First-principles data

Within HSE06, Cl on the S site in Ta$_2$Sb$_2$S$_7$ (Imm2) (site 4d at 0 0.39 0.58) (remark: further charges may be stable) is found to have a (+/0) level relative to the valence band maximum of 0.64 eV and a donor ionization energy (+/0) of 0.01 eV.